DFT results

[r2SCAN] Pb₃ZnS₄ (lead zinc sulfide) in Amm2, no. 38: hole mass (harmonic mean over directions) = 0.293 m_e